Crystal  Space group  Case  Theory  Lowest optical phonon frequency at Γ (imaginary shown as negative) [cm^-1]
Ag$_{4}$SiGeS$_{6}$  P1  -  PET-OMat-S (machine-learned potential)  22.88
Mg2Au3Ag4  C2/m  -  SevenNet-0 (machine-learned potential)  44.40
Mn$_{4}$C$_{2}$PSe  P-6m2  -  DFT (PBEsol)  92.51
TaRu$_{2}$CrN$_{4}$  R3m  -  PET-OMat-S (machine-learned potential)  -47.57
UIrGa$_{5}$  P4/mmm  under uniaxial strain of +1.5% in the [100] direction  DFT (PBEsol)  99.09
GeBi$_{2}$Sb$_{2}$Te$_{7}$  P-3m1  -  DFT-LDA  18.75
Cs$_{2}$CuRhF$_{6}$  Fm-3m  -  PET-MAD-S 1.6 (machine-learned potential)  84.16
InGa$_{2}$AlSb$_{4}$  I-4  -  DFT (PBEsol)  47.05